Computed values

Task: estimate the optB88-vdW result for MnS2 in R-3m.
Answer: D(E) averaged from about 0.2 eV below to about 0.2 eV above EF 0.310 states/eV per atom, avg. Fermi velocity vF 1.978 10⁵ m/s, degree of spin polarisation around EF -27.21 % and largest atomic spin magnetic moment 2.836 Bohr magnetons
When MnS2 (pyrite, Pa-3) is measured, the ordered moment is 5 μB (for Mn).